Calculated properties

formula & system & functional & remark & result \\
\hline
MoBr$_4$* + SiH$_3$* → MoBr$_3$* + SiH$_3$Br* on Si-terminated h-MoSi$_2$(10-11) & - & harmonic transition-state theory on rev-vdW-DF2 & this method missed its lab check on barriers; the surface itself rearranges; the path's real top is probably higher; only an estimate, as no saddle converged; further bonds break past the saddle & log10 of the forward rate coefficient in s⁻¹ per surface site at 200 °C, for unit coverages of the reactants 4.5; log10 of the forward rate coefficient in s⁻¹ per surface site at 300 °C, for unit coverages of the reactants 6.0; log10 of the forward rate coefficient in s⁻¹ per surface site at 400 °C, for unit coverages of the reactants 7.0; log₁₀(k_−1/s⁻¹), reverse step, per site with θ = 1 for each reacting adsorbate, T = 300 °C 9.9 \\
CH$_3$C(O)CHC(CH$_2$)O loss from adsorbed Ir(CH$_3$C(O)CHC(CH$_2$)O)(acac)2 to give Ir(acac)2* + CH$_3$C(O)CHC(CH$_2$)O* on Ir(100) & acac: acetylacetonate & harmonic transition-state theory on optB88-vdW//rev-vdW-DF2 & the same calculation in rev-vdW-DF2 missed its lab check on barriers; the barrier may be too low, as DFT didn't follow the whole path & log10 of the forward rate coefficient in s⁻¹ at 200 °C 7.1; log10 of the forward rate coefficient in s⁻¹ at 300 °C 8.5; log10 of the forward rate coefficient in s⁻¹ at 400 °C 9.5; log₁₀(k_−1/s⁻¹), reverse step, per site with θ = 1 for each reacting adsorbate, T = 300 °C -1.3 \\
(CH$_3$)$_3$CNH$_2$* dissociation to CH$_3$C(CH$_2$)(CH$_3$)NH$_2$* and H* on the PhEt-covered Ru(0001) surface (1.3 PhEt/nm²) & 1.59 nm² cell, PhEt: ethylbenzene & harmonic transition-state theory on r2SCAN+rVV10//rev-vdW-DF2 & the same calculation in rev-vdW-DF2 missed its lab check on clean surfaces' barriers; may be too fast, as any rise to the separated fragments isn't counted & log10 of the forward rate coefficient in s⁻¹ at 200 °C 6.5; log10 of the forward rate coefficient in s⁻¹ at 300 °C 7.5; log10 of the forward rate coefficient in s⁻¹ at 400 °C 8.2 \\
the reaction CH3C(CH3)O* + O* → CH3C(CH2)O* + OH* on W(110) & - & harmonic transition-state theory on rev-vdW-DF2 & this method missed its lab check on barriers & log10 of the forward rate coefficient in s⁻¹ per surface site at 200 °C, for unit coverages of the reactants -0.4; log10 of the forward rate coefficient in s⁻¹ per surface site at 300 °C, for unit coverages of the reactants 1.9; log10 of the forward rate coefficient in s⁻¹ per surface site at 400 °C, for unit coverages of the reactants 3.4; log₁₀(k_−1/s⁻¹), reverse step, per site with θ = 1 for each reacting adsorbate, T = 300 °C 6.9 \\
Mo(C$_6$H$_6$)(CO)$_3$* dissociation to Mo(C$_6$H$_6$)(CO)$_2$* + CO* on CO-precovered Mo(110) (9.1 CO nm⁻²) & 1.75 nm² cell & harmonic transition-state theory on RPBE//rev-vdW-DF2 & the barrier may be too high, as the path starts above the reactants' lowest state; may be too fast, as any rise to the separated fragments isn't counted & log10 of the forward rate coefficient in s⁻¹ at 200 °C -7.1; log10 of the forward rate coefficient in s⁻¹ at 300 °C -3.4; log10 of the forward rate coefficient in s⁻¹ at 400 °C -0.8 \\
reaction Ni(dmap)2* → Ni(CH3N(CH3)CHCH(CH3)O)(dmap)* + H* on Ni/Si-terminated NiSi(111) precovered with 3.9 I per nm² & 1.54 nm² cell, dmap: 1-dimethylamino-2-propoxide & harmonic transition-state theory on RPBE//rev-vdW-DF2 & the barrier may be far too high, as the path may not begin at the reactant's lowest pose; the layer rearranges into a higher form than its reference, and a lower one may exist; may be too fast, as any rise to the separated fragments isn't counted & log10 of the forward rate coefficient in s⁻¹ at 200 °C -17.5; log10 of the forward rate coefficient in s⁻¹ at 300 °C -12.3; log10 of the forward rate coefficient in s⁻¹ at 400 °C -8.7 \\
SiH$_3$–Cl bond-breaking step SiH$_3$Cl* → SiH$_3$* + Cl* on Si-terminated NbSi$_2$(10-12) with 7.8 CH$_3$O nm⁻² preadsorbed & 1.53 nm² cell & harmonic transition-state theory on RPBE//rev-vdW-DF2 & the surface itself rearranges; an adsorbed state may be short-lived; it may split as it lands; the saddle has no imaginary mode on a rigid slab; the layer rearranges into a higher form than its reference, and a lower one may exist; the barrier may be too low, as DFT didn't follow the whole path; the reactant is unbound in this method, so this means little & log10 of the forward rate coefficient in s⁻¹ at 200 °C -21.1; log10 of the forward rate coefficient in s⁻¹ at 300 °C -15.7; log10 of the forward rate coefficient in s⁻¹ at 400 °C -11.9 \\
reaction H$_2$* + Cl* → HCl* + H* on Al/Co-terminated CoAl(110) precovered with 7.7 Cl per nm² & 0.91 nm² cell & harmonic transition-state theory on r2SCAN+rVV10//rev-vdW-DF2 & the same calculation in rev-vdW-DF2 missed its lab check on clean surfaces' barriers; it may split as it lands; the energy of spin polarization is rev-vdW-DF2's; DFT didn't follow the whole path; the slab's lower magnetic state isn't used & log10 of the forward rate coefficient in s⁻¹ per surface site at 200 °C, for unit coverages of the reactants 2.4; log10 of the forward rate coefficient in s⁻¹ per surface site at 300 °C, for unit coverages of the reactants 3.7; log10 of the forward rate coefficient in s⁻¹ per surface site at 400 °C, for unit coverages of the reactants 4.6 \\
elementary step SiH$_2$I$_2$* → SiHI$_2$* + H* on CoSi(100) (Co/Si termination, CH$_2$CHCH$_2$ precoverage 3.4 nm⁻²) & 1.17 nm² cell & harmonic transition-state theory on rev-vdW-DF2 & this method missed its lab check on clean surfaces' barriers; the layer rearranges into a higher form than its reference, and a lower one may exist; it may split as it lands & log10 of the forward rate coefficient in s⁻¹ at 200 °C 13.0; log10 of the forward rate coefficient in s⁻¹ at 300 °C 13.1; log10 of the forward rate coefficient in s⁻¹ at 400 °C 13.1 \\
SiH$_3$CH$_3$(ads) → SiH$_2$CH$_3$(ads) + H(ads) on Si-terminated tetragonal WSi$_2$(112), CH$_3$-precovered at 4.8 nm⁻² & 1.24 nm² cell & harmonic transition-state theory on r2SCAN+rVV10//rev-vdW-DF2 & the same calculation in rev-vdW-DF2 missed its lab check on clean surfaces' barriers; the surface itself rearranges; the layer rearranges into a higher form than its reference, and a lower one may exist; the barrier may be too low, as DFT didn't follow the whole path; DFT didn't follow the whole path & log10 of the forward rate coefficient in s⁻¹ at 200 °C 3.8; log10 of the forward rate coefficient in s⁻¹ at 300 °C 5.1; log10 of the forward rate coefficient in s⁻¹ at 400 °C 6.0; log₁₀(k_−1/s⁻¹), reverse step, per site with θ = 1 for each reacting adsorbate, T = 300 °C 3.1; log₁₀ of the reaction probability per gas-surface collision at 300 °C, without blocking by the layer -8.2 \\
reaction Cu(cod)* → Cu(cyclo[CH2CH2CHCHCH2CHCHCH])* + H* on Al/Cu-terminated θ-CuAl2(101) & cod: 1,5-cyclooctadiene & harmonic transition-state theory on RPBE//rev-vdW-DF2 & - & log10 of the forward rate coefficient in s⁻¹ at 200 °C 0.4; log10 of the forward rate coefficient in s⁻¹ at 300 °C 2.4; log10 of the forward rate coefficient in s⁻¹ at 400 °C 3.8; log₁₀(k_−1/s⁻¹), reverse step, per site with θ = 1 for each reacting adsorbate, T = 300 °C 4.0 \\
the reaction MoCl4* + Si* → MoCl3* + SiCl* on Si-terminated Mo3Si(110) precovered with 8.9 Si per nm² & 1.35 nm² cell & harmonic transition-state theory on RPBE//rev-vdW-DF2 & may be too fast, as any rise to the separated fragments isn't counted & log10 of the forward rate coefficient in s⁻¹ per surface site at 200 °C, for unit coverages of the reactants 6.4; log10 of the forward rate coefficient in s⁻¹ per surface site at 300 °C, for unit coverages of the reactants 7.6; log10 of the forward rate coefficient in s⁻¹ per surface site at 400 °C, for unit coverages of the reactants 8.4 \\